DFT results

clean (101̄0) surface of GaN, S atom (bonded to H and C, and to Ga of the surface) of intact adsorbed EtSH, adsorbate coverage of 1.01 per nm² | PBEsol ΔSCF on r2SCAN+rVV10 geometries (remark: its lab check passed, but had no case like this; at best metastable, as a reacted form is lower) | binding energy E_b of the sulfur 2p3/2 level with respect to the vacuum level of the surface without adsorbates (calibrated to one measured line): 169.37 eV